Calculated properties

RuAsTe [P21/c, no. 14] (T/K = 300) was studied in r2SCAN meta-GGA, where its intragrain lattice thermal conductivity along a for a grain size of 100 nm equals 11 W/(m K), its single-grain lattice thermal conductivity κl (b axis, 100 nm grain) equals 12 W/(m K) and its κL along c in a single 100 nm grain equals 12 W/(m K).
La2O2Se [P63/mmc, no. 194] (T/K = 600) was studied in r2SCAN meta-GGA, where its intragrain lattice thermal conductivity along a for a grain size of 100 nm equals 3.6 W/(m K), its single-grain lattice thermal conductivity κl (b axis, 100 nm grain) equals 3.6 W/(m K) and its κL along c in a single 100 nm grain equals 2.4 W/(m K).
Within r2SCAN meta-GGA, BaAu2P4 [Fddd, no. 70] (T/K = 600) is found to have an intragrain lattice thermal conductivity along a for a grain size of 100 nm of 1.9 W/(m K), a single-grain lattice thermal conductivity κl (b axis, 100 nm grain) of 2.1 W/(m K) and a κL along c in a single 100 nm grain of 0.29 W/(m K).
Within r2SCAN meta-GGA, CaGeO3 [C2/c, no. 15] (T/K = 600) is found to have an intragrain lattice thermal conductivity along a for a grain size of 100 nm of 2.2 W/(m K), a single-grain lattice thermal conductivity κl (b axis, 100 nm grain) of 1.8 W/(m K) and a κL along c in a single 100 nm grain of 3.1 W/(m K).
Within r2SCAN meta-GGA, BaGeB2S6 [P1] (at 300 K) is found to have an intragrain lattice thermal conductivity along a for a grain size of 100 nm of 2.3 W/(m K), a single-grain lattice thermal conductivity κl (b axis, 100 nm grain) of 1.9 W/(m K) and a κL along c in a single 100 nm grain of 1.8 W/(m K).
Within r²SCAN+U, MnPt3O6 [Cmmm, no. 65] (T/K = 600) is found to have an intragrain lattice thermal conductivity along a for a grain size of 100 nm of 7.4 W/(m K), a single-grain lattice thermal conductivity κl (b axis, 100 nm grain) of 6.3 W/(m K) and a κL along c in a single 100 nm grain of 11 W/(m K).
KEuSiS4 [P21, no. 4] (T/K = 300) was studied in r2SCAN meta-GGA, where its intragrain lattice thermal conductivity along a for a grain size of 100 nm equals 0.81 W/(m K), its single-grain lattice thermal conductivity κl (b axis, 100 nm grain) equals 0.64 W/(m K) and its κL along c in a single 100 nm grain equals 0.37 W/(m K).
Sr2CaAl2P4 [C2/m, no. 12] (T/K = 300) was studied in r2SCAN meta-GGA, where its intragrain lattice thermal conductivity along a for a grain size of 100 nm equals 2.3 W/(m K), its single-grain lattice thermal conductivity κl (b axis, 100 nm grain) equals 4.5 W/(m K) and its κL along c in a single 100 nm grain equals 1.7 W/(m K).
Ca2SnVO6 [P21/c, no. 14] (T/K = 300) was studied in r²SCAN+U, where its intragrain lattice thermal conductivity along a for a grain size of 100 nm equals 4.3 W/(m K), its single-grain lattice thermal conductivity κl (b axis, 100 nm grain) equals 4.3 W/(m K) and its κL along c in a single 100 nm grain equals 4.6 W/(m K).
NaSi [C2/c, no. 15] (T/K = 300) was studied in r2SCAN meta-GGA, where its intragrain lattice thermal conductivity along a for a grain size of 100 nm equals 0.69 W/(m K), its single-grain lattice thermal conductivity κl (b axis, 100 nm grain) equals 0.57 W/(m K) and its κL along c in a single 100 nm grain equals 0.67 W/(m K).
α-KHoW2O8 (T/K = 300) was studied in r2SCAN meta-GGA, where its intragrain lattice thermal conductivity along a for a grain size of 100 nm equals 2.0 W/(m K), its single-grain lattice thermal conductivity κl (b axis, 100 nm grain) equals 1.5 W/(m K) and its κL along c in a single 100 nm grain equals 2.8 W/(m K).
Within r2SCAN meta-GGA, Cu3Cr8SnS16 [R3m] (at 300 K) (remark: metallic, and in good metals electrons carry most of the heat; the lattice part leaves out scattering by electrons, so may be too high) is found to have an intragrain lattice thermal conductivity along a for a grain size of 100 nm of 5.1 W/(m K), a single-grain lattice thermal conductivity κl (b axis, 100 nm grain) of 5.1 W/(m K) and a κL along c in a single 100 nm grain of 4.8 W/(m K).
Within r²SCAN+rVV10, CsMgBr3 [P63/mmc, no. 194] (T/K = 300) is found to have an intragrain lattice thermal conductivity along a for a grain size of 100 nm of 0.42 W/(m K), a single-grain lattice thermal conductivity κl (b axis, 100 nm grain) of 0.42 W/(m K) and a κL along c in a single 100 nm grain of 1.9 W/(m K).
Within r²SCAN+rVV10, GaAsSeS3 [P1, no. 1] (T/K = 600) is found to have an intragrain lattice thermal conductivity along a for a grain size of 100 nm of 1.2 W/(m K), a single-grain lattice thermal conductivity κl (b axis, 100 nm grain) of 1.2 W/(m K) and a κL along c in a single 100 nm grain of 1.5 W/(m K).
Within r²SCAN+rVV10, I-Cu2MoS4 (T/K = 300) is found to have an intragrain lattice thermal conductivity along a for a grain size of 100 nm of 6.6 W/(m K), a single-grain lattice thermal conductivity κl (b axis, 100 nm grain) of 6.6 W/(m K) and a κL along c in a single 100 nm grain of 0.88 W/(m K).
BaFe2(P2O7)2 [C2/c, no. 15] (T/K = 300) was studied in r²SCAN+U, where its intragrain lattice thermal conductivity along a for a grain size of 100 nm equals 1.6 W/(m K), its single-grain lattice thermal conductivity κl (b axis, 100 nm grain) equals 1.1 W/(m K) and its κL along c in a single 100 nm grain equals 1.6 W/(m K).
InAlCrF6 [C2, no. 5] (T/K = 300) was studied in r²SCAN+U, where its intragrain lattice thermal conductivity along a for a grain size of 100 nm equals 0.95 W/(m K), its single-grain lattice thermal conductivity κl (b axis, 100 nm grain) equals 1.0 W/(m K) and its κL along c in a single 100 nm grain equals 0.45 W/(m K).
langasite-type Ca3Al3NbSi2O14 (T/K = 300) was studied in r2SCAN meta-GGA, where its intragrain lattice thermal conductivity along a for a grain size of 100 nm equals 1.7 W/(m K), its single-grain lattice thermal conductivity κl (b axis, 100 nm grain) equals 1.7 W/(m K) and its κL along c in a single 100 nm grain equals 2.0 W/(m K).
Cu2FeSiS4 [I-42m, no. 121] (T/K = 300) was studied in r2SCAN meta-GGA, where its intragrain lattice thermal conductivity along a for a grain size of 100 nm equals 3.5 W/(m K), its single-grain lattice thermal conductivity κl (b axis, 100 nm grain) equals 3.5 W/(m K) and its κL along c in a single 100 nm grain equals 2.9 W/(m K).
Within r2SCAN meta-GGA, α-Zr2N2S (T/K = 300) is found to have an intragrain lattice thermal conductivity along a for a grain size of 100 nm of 13 W/(m K), a single-grain lattice thermal conductivity κl (b axis, 100 nm grain) of 13 W/(m K) and a κL along c in a single 100 nm grain of 5.5 W/(m K).
EuSnTeO6 [P312] (at 600 K) was studied in r2SCAN meta-GGA, where its intragrain lattice thermal conductivity along a for a grain size of 100 nm equals 2.7 W/(m K), its single-grain lattice thermal conductivity κl (b axis, 100 nm grain) equals 2.7 W/(m K) and its κL along c in a single 100 nm grain equals 1.5 W/(m K).
Sr2ZrSnO6 [P21/c] (at 300 K) was studied in r2SCAN meta-GGA, where its intragrain lattice thermal conductivity along a for a grain size of 100 nm equals 3.1 W/(m K), its single-grain lattice thermal conductivity κl (b axis, 100 nm grain) equals 3.1 W/(m K) and its κL along c in a single 100 nm grain equals 3.1 W/(m K).
Within r²SCAN+rVV10, Cs2Ag2HfS4 [C222, no. 21] (T/K = 300) is found to have an intragrain lattice thermal conductivity along a for a grain size of 100 nm of 0.61 W/(m K), a single-grain lattice thermal conductivity κl (b axis, 100 nm grain) of 0.35 W/(m K) and a κL along c in a single 100 nm grain of 0.73 W/(m K).
LaTaN3 [Cm, no. 8] (T/K = 300) was studied in r2SCAN meta-GGA, where its intragrain lattice thermal conductivity along a for a grain size of 100 nm equals 3.6 W/(m K), its single-grain lattice thermal conductivity κl (b axis, 100 nm grain) equals 7.0 W/(m K) and its κL along c in a single 100 nm grain equals 3.4 W/(m K).